Calculated properties

crystal & space group & case & theory & remark & result \\
\hline
low quartz (silicon dioxide) & - & Ge_Si-O_i complex, charge -1, spin 1/2, about C1 symmetry, nucleus: Si with 4 O at 1.60 to 1.62 Å, 4.25 Å from the atom with the most spin & DD-PBE0 on HSE06 geometries & the isotropic part lacks core polarization & isotropic ²⁹Si hyperfine coupling a 2.32 MHz; axial ²⁹Si hyperfine coupling b (A∥ = a + 2b) -0.08 MHz \\
one Ti atom on free-standing monolayer h-BN with a six-atom hole (one ring) & - & initial adsorption site, periodic layer of 66 atoms per supercell & r²SCAN+rVV10 & - & highest filled level relative to the vacuum (on the atom's side) -4.98 eV; lowest empty level relative to the vacuum (on the atom's side) -3.59 eV \\
(2×2)-O_fcc/Ir(111) at θ_O = 0.25 & - & surface Ir atom (bonded to O and 9 Ir, and to I of the adsorbate; 1.2 Å below the adsorbate-free surface's top heavy atom; one of 2 alike) beside reacted SiH2I2 (split into HISi (on Ir and O), OH (with O from the slab, with no bond to the surface) and I (on Ir)), θ = 0.98 nm⁻² & RPBE ΔSCF on r²SCAN+rVV10 geometries & its lab check passed, but had no case like this; other products may be lower & core-level Ir 4f7/2 binding energy (from the Fermi level, calibrated to one measured line) 60.66 eV; core-level Ir 4f7/2 binding-energy shift (relative to the substrate's own line) -0.15 eV \\
fluorinated β-Ga2O3(010), with 11.6 F per nm² & - & reaction GaCl* + F* + SiCl4(g) → GaCl2* + SiFCl3(g) at a top Ga atom (originally bonded to 3 F and 2 O), 1.37 nm² cell & rev-vdW-DF2//r²SCAN+rVV10 & not checked against measurements; a state may be metastable; the surface is metastable, as it has a lower form & reaction energy of the ligand's uptake -0.53 eV \\
the reaction CHNH2* → CHNH* + H* on Si-terminated IrSi(011) (axes b < a < c) & - & - & optB88-vdW//rev-vdW-DF2 & the same calculation in rev-vdW-DF2 missed its lab check & activation barrier from the adsorbed reactant 0.93 eV \\
dissociative electron capture by gaseous ZnClI to give ZnCl + I⁻ & - & - & ωB97M-V//ωB97X-D3(BJ) & not checked against measurements & thermochemical threshold energy at 0 K 0.27 eV \\
C solute at the bcc W Σ7 (321)[-111] STGB & - & interstitial, 1.06 solute atoms/nm² & LAK + Landauer transport & the same calculation in r2SCAN missed its lab check on pure metals' clean boundaries; may not be converged & specific resistance added to the clean boundary's -0.010 fΩ m²; specific resistance 1.37 fΩ m²; mean electron reflection probability 49.8 %; Landauer conductance per area 0.3645 ×10¹⁵ S/m² \\
dissociation of adsorbed Rh(CH2CHCH2) into adsorbed Rh(CH2CHCH) and H on the Al/Rh-terminated RhAl(110) surface & - & - & r²SCAN+rVV10//rev-vdW-DF2 & the same calculation in rev-vdW-DF2 missed its lab check & activation barrier from the adsorbed reactant 0.67 eV \\
NO adsorbate on a bare germanium (100) substrate, p(2×2) buckled-dimer surface & - & molecular adsorption, coverage 0.78 nm⁻² & r²SCAN+rVV10 & this method missed its lab check & adsorption energy (negative if bound) -0.84 eV \\
gaseous CrO2Cl(NH2) & - & name: amidochlorodioxochromium & ωB97X-D3(BJ) & - & Cr-O distance (center to ligand) 1.539 Å; Cr-Cl distance 2.143 Å; Cr-N distance 1.771 Å; Cl-Cr-N angle 110 degrees; Cl-Cr-O angle 109 degrees; N-Cr-O angle 109 degrees \\
hydrogen ingress at the (0001) face of ruthenium & - & the most weakly bound atom of an adsorbed layer of 15.7 H atoms/nm² (9 per cell), with the others left on the surface, from its most stable site on the surface to that up to 2.15 Å deep, no tunneling & r²SCAN+rVV10 + harmonic transition-state theory on rescaled rev-vdW-DF2 geometries and vibrations & not checked against measurements & log10 of the rate constant in s⁻¹ (200 °C) 2.2; log10 of the rate constant in s⁻¹ (300 °C) 4.1; log10 of the rate constant in s⁻¹ (400 °C) 5.4 \\
the gas-phase dissociative electron attachment e⁻ + BH2(NCO) → BH(NCO)⁻ + H & - & - & CCSD(T)//ωB97X-D3(BJ) & not checked against measurements; a ground state's spin is unsure & thermochemical threshold energy at 0 K 3.65 eV \\
clean RuAl(110) surface & - & C atom (bonded to 3 H and N; one of 3 alike) of intact adsorbed AlH3(NMe3), θ = 1.00 nm⁻² & r²SCAN ΔSCF on r²SCAN+rVV10 geometries & its lab check passed, but had no case like this; partly dissociated, with a bond stretched by over 18%; the hole is probably overscreened in this small cell; a charge-transfer final state, so the main line may lie higher & core-level C 1s binding energy (from the Fermi level, calibrated to one measured line) 286.82 eV \\
hydroxylated α-Al2O3(0001), with 15.3 bridging OH per nm² & - & band of the bend of OH bonded to two Al (the 3rd highest in wavenumber of 3 such; one mode per cell) at the reacting site before the step O-H* + MoOCl4 → O-MoOCl3* + HCl, 1.4 nm² cell & PBEsol & not checked against measurements; less sure, as it couples to atoms that were held; rough, from few k-points & infrared intensity (per cell, summed over both in-plane directions) 710 km/mol \\
amorphous mixed oxide of indium, gallium and zinc in the atomic proportions 1:1:2 & - & Zn atom (with a share of the trapped electrons; neighbours O at 1.91, 1.95 and 2.02 Å; nearest metal In at 2.60 Å; 2.06 Å from the defect) at an O vacancy holding one H (charge -1; as H on metal; the missing O was bonded to 2 Ga and 1 Zn; nearest metals In at 1.8 Å, Zn at 2.1 Å, Ga at 2.7 Å, In at 3.0 Å and Ga at 3.1 Å) & HSE06 on r²SCAN geometries & such values missed their lab check; a learned potential made the glass; it may ionize in a larger cell; metals trap two of the electrons, and in HSE06 such forms are almost never as stable as charge +1 & quadrupole coupling C_Q of ⁶⁷Zn 23.6 MHz; field-gradient asymmetry η 0.38 \\
the reaction CH2C* → CH2* + C* on Si-terminated NiSi2(111) & - & - & rev-vdW-DF2 & this method missed its lab check; the surface itself rearranges; a much lower path may exist & activation barrier from the adsorbed reactant 2.50 eV \\
amorphous HfO2 with 6.7 OH per nm² & - & reaction [C2F3O2]* + HfCp(NMe2)3 → NMe2* + [C2F3O2]Hf(C5H5)(NMe2)2* (HfCp(NMe2)3 = (cyclopentadienyl)tris(dimethylamido)hafnium) at a full inhibitor layer of CF3COOH (bound by CF3COOH + OH* → C2O2F3* + H2O; 4.2 per nm²), 1.19 nm² cell & r²SCAN+rVV10 & an unconfirmed saddle; one patch of a glass that a learned potential made & Bader charge of the reacting O atom at the transition state -1.29 e; Bader charge of the reacting N atom at the transition state -1.25 e \\
cubic cobalt & Fm-3m, cubic & freestanding [100]-oriented nanowire, 0.59 nm in diameter,, 9 atoms per unit cell & PBEsol & - & share of the bulk's bonds lost in the ideal cut (bonds of up to 2.94 Å) 41 %; share of undercoordinated atoms in the ideal cut 89 % \\
the gas-phase dissociative ionization e⁻ + MoO2Cl2(NHMe2) → MoO2Cl(NHMe2)⁺ + Cl + 2 e⁻ & - & - & r²SCAN-D4//ωB97X-D3(BJ) & not checked against measurements & thermochemical threshold energy at 0 K 10.57 eV \\
gas-phase reaction Si(CH3)3(NHSi(CH3)3) + Si(OH)(OSiH3)3 → Si(CH3)3(OSi(OSiH3)3) + Si(CH3)3(NH2) & - & second reactant: a molecular model of a lone silanol; surface modeled: silica & transition-state theory with Eckart tunneling on r²SCAN-D4//ωB97X-D3(BJ) & not checked against measurements & log10 of the rate constant in cm³ molecule⁻¹ s⁻¹ (100 °C, high-pressure limit) -26.1; log10 of the rate constant in cm³ molecule⁻¹ s⁻¹ (200 °C, high-pressure limit) -24.5; log10 of the rate constant in cm³ molecule⁻¹ s⁻¹ (300 °C, high-pressure limit) -23.5; log10 of the rate constant in cm³ molecule⁻¹ s⁻¹ (400 °C, high-pressure limit) -22.8 \\
monoclinic IGZO & P2/m, monoclinic & V_O-V_Zn complex, cation-ordered cell, O site with 2 Ga + 2 Zn neighbours and average bond length 1.99 Å, M = 1 μB at charge +1, M = 0 μB at charge 0 & r²SCAN & one charge is never the lowest (negative U) & mass-weighted displacement ΔQ between the charge states (+1/0) 0.98 amu^½ Å; largest displacement of an atom between the charge states (+1/0) 0.04 Å \\
3L MoSe2/WSe2/MoSe2 (AbA BcB AbA, bottom → top) & - & stacking notation starts at the bottom, capitals mark anions, common in-plane lattice imposed on the layers & r²SCAN+rVV10 & not checked against measurements & valence band maximum relative to the vacuum above (at Γ) -5.163 eV; share of the valence band maximum on layer 1 from the bottom 17 %; share of the valence band maximum on layer 2 from the bottom 67 %; share of the valence band maximum on layer 3 from the bottom 17 %; conduction band minimum relative to the vacuum above (at K) -4.000 eV; share of the conduction band minimum on layer 1 from the bottom 50 % \\
SiO2-capped Si0.75Ge0.25(001) pseudomorphically strained to silicon & - & Si atom (bonded to 2 O at 1.64 to 1.65 Å and 2 Si at 2.31 to 2.33 Å; 0.9 Å into the Si0.75Ge0.25 from the interface) in a stack & HSE06 & one small model of the interface; the alloy is an ordered stand-in & intrinsic-atomic-orbital (IAO) charge of Si (ground state) 1.03 e \\
MoH(EtCp)2 adsorbed on Mo(110) & - & - & rev-vdW-DF2 & - & shortest bond from adsorbate Mo to surface Mo 2.65 Å; shortest bond from adsorbate C to surface Mo 2.17 Å; shortest bond from adsorbate H to surface Mo 1.89 Å; longest C-C bond length within the adsorbate 1.53 Å; longest Mo-C bond length within the adsorbate 2.43 Å; C-H bond length within the adsorbate 1.14 Å \\
bulk bcc Ta & - & at zero stress & r²SCAN+rVV10 & not checked against measurements & lattice constant a 3.295 Å \\
CH3C(O)O* dissociation to CH3CO* + O* at the (111) surface of copper & - & - & r²SCAN+rVV10//rev-vdW-DF2 & not checked against measurements & reaction energy (each species adsorbed separately) 1.48 eV \\
amorphous mixed oxide of indium, gallium and zinc in the atomic proportions 5:1:3 & - & Zn atom (bonded to 4 O; 3.81 Å from the defect) at an O vacancy holding one H (charge +1; as H on metal; the missing O was bonded to 3 In and 1 Ga; nearest metals Ga at 1.8 Å, In at 2.2 Å, In at 2.3 Å, In at 2.3 Å and In at 3.4 Å) & r²SCAN & not checked against measurements; a learned potential made the glass; without the cell's charged background, about 0.2 eV higher per unit of positive charge; with the core hole its sign may differ & initial-state Zn 1s binding-energy shift (relative to its element's mean in the defect-free film) 0.00 eV; initial-state Zn 1s binding-energy shift (relative to the same atom without the defect) -0.02 eV \\
cubic nickel monoaluminide & Pm-3m, cubic & pair of Ti atoms, each substituting for Al,, CsCl structure, 108-atom host supercell & PBEsol on rescaled r²SCAN geometries & not checked against measurements; may not be converged with the k-mesh; only an order of magnitude, with no vibrational entropy & log10 of the equilibrium pairing constant (the pairs' concentration over the product of the lone atoms', all per host atom, in dilute solution at 100 °C) 1.6; log10 of the equilibrium pairing constant (the pairs' concentration over the product of the lone atoms', all per host atom, in dilute solution at 400 °C) 1.4 \\
the product complex of the gas-phase reaction CH3C(O)OH + Si(OH)3(Si(OH)3) → SiH(OH)3 + Si(OH)3(OC(O)(CH3)) & - & singlet; second reactant: a molecular model of an oxygen vacancy, which is an Si-Si bond; surface modeled: silica & ωB97X-D3(BJ) & - & entropy at 298 K and 1 bar relative to the separated reactants -177.4 J/(mol K); total Hirshfeld charge on the first reactant's atoms -0.23 e \\
gaseous [Li(OH)]2 & - & - & PBE0-D3(BJ) & - & dipole moment 0.01 D; HOMO energy -6.75 eV; calculated HOMO-LUMO gap 6.34 eV; zero-point energy 76.9 kJ/mol; standard entropy at 298 K 279 J/(mol K); harmonic wavenumber of the strongest infrared band 724 cm-1 \\
cubic titanium mononitride & Fm-3m, cubic & He_i migration, helium pressure of 1 bar, dilute limit assumed, ignoring compound formation & r²SCAN+rVV10 + harmonic transition-state theory on rescaled r²SCAN geometries and vibrations & not checked against measurements & log10 of the permeability in atoms/(m s) (100 °C) -64.3; log10 of the permeability in atoms/(m s) (400 °C) -28.4; log10 of the permeability in atoms/(m s) (800 °C) -11.8 \\
a-Si3N4 with F and NH (rearranged structure) & - & one impact of a neutral 50 eV Ar atom, incident along the normal, on a line that passes 1.77 Å from H 0.7 Å above the top and 1.30 Å from N at the top, slab at 0 K, depths below the host's highest atom, negative above it & r²SCAN molecular dynamics & the total energy wasn't well conserved; one trajectory, not a mean; a learned potential made the glass & kinetic energy of the projectile (at 25 fs) 14.58 eV; kinetic energy of the projectile (at 33.1 fs) 6.35 eV; kinetic energy of the projectile (at 58.3 fs) 3.13 eV; kinetic energy of the projectile (at 100.8 fs) 1.58 eV; kinetic energy of the projectile (at 157.3 fs) 2.76 eV; kinetic energy of the projectile (at 190.2 fs) 2.85 eV \\